| Crystal | Case | Functional | Remark | Result |
|---|---|---|---|---|
| otherwise hydrogen-terminated Si(110) surface | reaction BH2* + H* → BH* + H2(g) (elimination from an adsorbed fragment; the group's H leaves with the other site's H, and its B atom bonds to that site) at two bonded surface atoms (Si-BH2 and Si-H), 1.25 nm² cell | HSE06-D3(BJ)//r2SCAN+rVV10 | its k-points omit Γ, so the gap may be too wide | calculated initial band gap Eg of the thin slab with its surface states 2.33 eV; ε_HOMO of the starting slab relative to the vacuum level -5.55 eV; energy of the slab's lowest unoccupied state relative to the vacuum level before reaction -3.22 eV; calculated E_gap (thin slab, incl. surface states, after reaction, any gas product removed) 1.97 eV; highest occupied level of the slab relative to the vacuum level after the reaction and removal of any gaseous product -5.36 eV; position of the reacted slab's lowest empty electronic state relative to E_vac after release of any product gas -3.38 eV |
| hydroxylated α-quartz SiO₂(0001) (9.7 geminal silanols/nm²) | etch step (*O)Si(OH)3 + H2O(g) + NH3(g) → *OH + NH3(g) + Si(OH)4(g) (H2O breaking the last Si-O back bond, with NH3 as the proton's relay; once the site has reacted with 1 H2O), 1.44 nm² cell | HSE06-D3(BJ)//r2SCAN+rVV10 | - | calculated energy gap Eg of the thin slab with its surface states prior to the reaction 7.48 eV; position of the slab's highest filled level prior to reaction, with the vacuum level set to zero -8.87 eV; slab LUMO energy vs. vacuum before the reaction step -1.38 eV |
| a-Si₃N₄ with 4.3 NH₂/nm² and 4.3 NH/nm² | etch step (*N)2(*NH)SiF + HF(g) + H2O(g) → (*N)(*NH)SiF2 + *NH + H2O(g) (HF breaking the Si-N back bond (to *N), with H2O as the proton's relay), at the Si that starts bonded to F at 1.61, N at 1.70, N at 1.78 and N at 1.82 Å, whose 1.78 Å bond breaks, 1.16 nm² cell | HSE06-D3(BJ)//r2SCAN+rVV10 | one patch of a glass that a learned potential made; one site of one small amorphous model; the surface is metastable, as it has a lower form | calculated energy gap Eg of the thin slab with its surface states prior to the reaction 4.58 eV; position of the slab's highest filled level prior to reaction, with the vacuum level set to zero -5.38 eV; slab LUMO energy vs. vacuum before the reaction step -0.80 eV |